Crystal, System, Theory, Remark, Quadrupole coupling C_Q of ¹⁷O [MHz]
reduced-density amorphous InGaZnO4 (ρ = 5.24 g cm⁻³), "O atom (bonded to 2 In and 2 Zn at 2.05 to 2.23 Å), defect-free quenched configuration #7", LAK on r²SCAN geometries, such values missed their lab check; a learned potential made the glass, 5.45